Within PBEsol on HSE06 geometries, the niobium–zirconium complex (Nb_Hf–Zr_Hf) in m-hafnium dioxide (charge 0, spin 1/2, about C1 symmetry, nucleus: Nb with 7 O at 2.00 to 2.26 Å, part of the defect and with the most spin) is found to have a net spin on the atom (in its Voronoi cell) of 0.683 electrons. Within PBEsol on HSE06 geometries, the aluminum–tantalum complex (Al_Hf–Ta_Hf) in ordered Hf0.5Zr0.5O2 (Pc, monoclinic) (polar orthorhombic phase, Hf and Zr in alternate (001) planes, charge +1, spin 1/2, about C1 symmetry, nucleus: Hf with 7 O at 2.05 to 2.27 Å, 3.72 Å from the atom with the most spin) is found to have a net spin on the atom (in its Voronoi cell) of -0.001 electrons. Within r²SCAN on HSE06 geometries, the boron–vacancy complex (B_C–V_C) in 3C-carborundum (F-43m, cubic) (3C polytype, charge 0, spin 1/2, about Cs symmetry, nucleus: Si with 3 C at 1.87 to 1.92 Å, with the most spin) is found to have a net spin on the atom (in its Voronoi cell) of 0.178 electrons. Within r²SCAN on HSE06 geometries, the chlorine–vacancy complex (Cl_O–V_O) in monoclinic zirconium oxide (charge 0, spin 1/2, on the O site with 3 Zr at a mean 2.09 Å and the O site with 3 Zr at a mean 2.09 Å, about C1 symmetry, nucleus: Zr with 7 O at 2.07 to 2.27 Å, 3.09 Å from the atom with the most spin) is found to have a net spin on the atom (in its Voronoi cell) of 0.180 electrons. The indium–chromium complex (In_Si–Cr_i) in diamond cubic elemental silicon (Fd-3m, cubic) (charge +1, spin 2, about Cs symmetry, nucleus: Si with 4 Si at 2.32 to 2.42 Å and 1 Cr at 2.52 Å, 2.52 Å from the atom with the most spin, mean of 2 alike) was studied in r²SCAN on HSE06 geometries, where its net spin on the atom (in its Voronoi cell) equals 0.074 electrons. N on O's site next to N on O's site in hexagonal La2O3 (P-3m1) (charge +1, spin 1/2, on the O site with 6 La at a mean 2.73 Å and the O site with 4 La at a mean 2.39 Å, about Cs symmetry, nucleus: La with 2 N at 2.34 to 2.70 Å and 5 O at 2.35 to 3.01 Å, 2.7 Å from the atom with the most spin, mean of 2 alike) was studied in HSE06 hybrid DFT (remark: this charge is never the stable one), where its net spin on the atom (in its Voronoi cell) equals 0.007 electrons, its net p spin on the atom (in its PAW sphere) equals 0.001 electrons, its net d spin on the atom (in its PAW sphere) equals 0.002 electrons and its net f spin on the atom (in its PAW sphere) equals 0.002 electrons. Within r²SCAN on HSE06 geometries, Ga on As's site next to O on As's site in zinc-blende GaAs (F-43m) (charge 0, spin 1/2, about C1 symmetry, nucleus: Ga with 3 As at 2.46 to 2.50 Å and 1 Ga at 2.49 Å, 2.49 Å from the atom with the most spin) is found to have a net spin on the atom (in its Voronoi cell) of 0.081 electrons. Within r²SCAN on HSE06 geometries, the carbon–sodium complex (C_O–Na_i) in alpha-quartz silicon dioxide (P3221, trigonal) (charge 0, spin 1/2, about C1 symmetry, nucleus: C with 3 Si at 1.82 to 1.85 Å, part of the defect and with the most spin) is found to have a net spin on the atom (in its Voronoi cell) of 0.814 electrons. Fe on C's site in C (Fd-3m) (charge +1, spin 1/2, about D2d symmetry, nucleus: Fe with 4 C at 1.75 Å, part of the defect and with the most spin) was studied in PBEsol on HSE06 geometries (remark: not a gapped ground state in this method), where its net spin on the atom (in its Voronoi cell) equals 0.716 electrons. Within PBEsol on HSE06 geometries, a manganese dopant on a silicon site (Mn_Si) in orthorhombic disilicon dinitride oxide (Si2N2O) (Cmc21, orthorhombic) (charge 0, spin 3/2, about C1 symmetry, nucleus: Si with 1 O at 1.62 Å and 3 N at 1.71 to 1.73 Å, 3.03 Å from the atom with the most spin) is found to have a net spin on the atom (in its Voronoi cell) of 0.013 electrons. Within r²SCAN on HSE06 geometries, Al on Sn's site next to F on O's site in rutile SnO2 (P42/mnm) (charge +1, spin 1/2, about Cs symmetry, nucleus: Sn with 6 O at 2.05 to 2.11 Å, 4.62 Å from the atom with the most spin, mean of 2 alike) is found to have a net spin on the atom (in its Voronoi cell) of 0.000 electrons. The sulfur–sulfur complex (S_P–S_P) in cubic gallium(III) phosphide (charge +1, spin 1/2, about C2v symmetry, nucleus: P with 4 Ga at 2.32 to 2.36 Å, 6.0 Å from the atom with the most spin, mean of 2 alike) was studied in PBEsol on HSE06 geometries (remark: this charge is never the stable one), where its net spin on the atom (in its Voronoi cell) equals 0.017 electrons.